With BEEF-vdW on rescaled rev-vdW-DF2 geometries, we obtain for In-substituted hexagonal MoSi2(10-11) (one Mo site, 2.4 Å below the Si-terminated surface) (remark: the same calculation in rev-vdW-DF2 missed its lab check on pure metals; metastable, as a structure with a displaced host atom lies over 1 eV lower) a reaction energy of In-for-Mo substitution by InH3 gas, with 3/2 H2(g) and solid Mo as by-products of 2.23 eV and an E_seg (vs. equivalent site 4.6 Å deep, negative when this site is preferred) of -0.59 eV. Calculations on gaseous ScEt2(NH2) (name: amidodiethylscandium) with binary-encounter-Bethe (BEB) theory on G0W0 levels//ωB97X-D3(BJ) (remark: not checked against measurements) yield a maximum total ionisation cross section by electron impact of 20.2 Å² and an electron energy at the ionization cross section maximum of 70 eV. Calculations on an O atom (neighbours In at 2.06 Å (which has 6 O), In at 2.07 Å (6 O), In at 2.14 Å (4 O); 3.14 Å from the defect) at an O vacancy with one H 3.4 Å away (charge 0; as H on metal; the missing O was bonded to 2 In and 1 Ga; the metals nearest to the vacant site are In at 2.0 Å, In at 2.1 Å, In at 3.4 Å, In at 3.5 Å and In at 3.7 Å) in amorphous indium gallium oxide with an atomic In:Ga ratio of 3:1 with LAK on r²SCAN geometries (remark: a learned potential made the glass; this form is never the stable one in HSE06) yield an integrated s spin density within the atom's PAW sphere of 0.007 electrons and a p-electron spin moment of the atom within its PAW sphere of 0.081 electrons. Calculations on Y_Ga at an a-type edge threading dislocation in GaN (gallium nitride) (P63mc) (Burgers vector 1/3⟨11-20⟩, line along [0001], glide plane (1-100), core structure: 8 ring, one defect per 10.4 Å of line) with r2SCAN yield a nearest-neighbor distance of Y in bulk, q = 0 of 2.18 Å, a q_Löwdin(Y), bulk, defect charge 0 of 1.07 e and a relaxation volume in the bulk, charge state 0 of 11.4 Å³.